crystal & space group & functional & formation energy per atom [eV atom⁻¹] \\
\hline
Al19O24 & R-3, rhombohedral & r2SCAN+rVV10 & -3.00 \\
Sr3CaPt2 & C2/m & r²SCAN & -0.72 \\
Na4Rh2As4H & P4/mnc & r2SCAN+rVV10 & -0.48 \\
La3O3(O2)2 & P21/m & r²SCAN & -2.77 \\
BaIrAs2 & C2/m & r²SCAN & -0.84 \\
TlLa16Ir15O48 & P-1, triclinic & r2SCANh & -2.27 \\
LiSr8Co14RuO32 & Pm, monoclinic & HSEsol & -1.85 \\
Mg17Ni18RhO36 & P-1, triclinic & r2SCAN+U & -2.07 \\